orthorhombic Zn5S3SeTe (Imm2) by Stillinger-Weber (force field) => wavenumber of the lowest-lying optical phonon at the Brillouin zone centre (negative if imaginary) 56.05 cm^-1
TiCrAlC (P-3m1), (10-10) surface, 12.8 Å film by MACE-MPA-0 (machine-learned potential) => surface energy γ 2.66 J m⁻²
Ge2SSe, two-dimensional crystal by PBE => unit-cell parameter a 3.852 Å, b-axis length 4.298 Å, vertical distance between the top and bottom atoms 2.495 Å
CoNiI4 (C2/m) by rev-vdW-DF2 => magnetization M 0.46 μB/atom